Computed values

Task: estimate the PBEsol result for rutile-type TiO<sub>2</sub> with 2 substitutional Al on the Ti sublattice and 1 vacancy on the O sublattice per 16-formula-unit cell (lowest arrangement found, stress-free) (remark: not checked against measurements).
Answer: energy relative to 0.875 rutile TiO2 + 0.063 corundum Al2O3 81.1 meV per formula unit